First-principles data

Q: What does r2SCAN+rVV10 give for C17H18BrO2P [P-1, #2]?
A: The shortest H–O distance is 0.98 Å, the shortest C–H distance is 1.08 Å, the C–C nearest-neighbor distance is 1.33 Å, the shortest C–O distance is 1.42 Å, the shortest P–O distance is 1.50 Å and the shortest C–Br distance is 1.93 Å.

Q: What does r²SCAN give for MoMnGe [I4/mmm, #139]?
A: The unscreened free-carrier plasma energy ħω_p is 2.68 eV, the unscreened plasma energy (minimum over polarisation directions) is 1.47 eV, the first (lowest) plasmon energy is 19.97 eV, the solar absorptance αs (opaque) is 45 %, the daylight transmittance of a 10 nm film is 24 % and the hyperbolic bandwidth is 0.00 eV.

Q: What does r²SCAN give for BaIrCuGa2 [P4/mmm, #123]?
A: The real relative permittivity (n² − k²) at 633 nm is 13 and the Im(ε) at 633 nm is 10.

Q: What does r2SCAN+rVV10 give for ordered Cs2RbSb0.5As0.5 [P-6m2, #187]?
A: The mean Bader basin volume V_Bader of Cs is 44.5 Å3, the mean Bader basin volume V_Bader of Rb is 34.3 Å3, the mean Bader basin volume V_Bader of Sb is 69.5 Å3 and the mean Bader basin volume V_Bader of As is 62.0 Å3.

Q: What does r2SCAN+U give for CaY2VO6 [P1, #1]?
A: The electron effective mass for density of states calculations is 16 m₀, the conduction-band effective DOS at 300 K is 1.5e+21 cm⁻³, the CB1–CB2 separation within the CBM spin channel is 0.01 eV, the spin splitting between the conduction band edges is 0.71 eV, the hole effective mass mp* is 11 m₀ and the valence-band density-of-states effective mass is 9.9 m₀.

Q: What does r²SCAN give for ZrRu3B [Pm-3m, #221]?
A: The shortest Ru–B distance is 2.05 Å and the shortest Zr–Ru distance is 2.90 Å.

Q: What does r²SCAN give for Ag5Se2S [Imm2]?
A: The volume-normalized absorption cross section of a small nanosphere in water (400–700 nm) is 11 μm²/μm³ and the volume-normalized absorption cross section of a small nanosphere in water (700–1350 nm) is 14 μm²/μm³.

Q: What does r2SCAN+rVV10 give for KIn2AcI6 [R3, #146]?
A: The E_form is -1.20 eV atom⁻¹.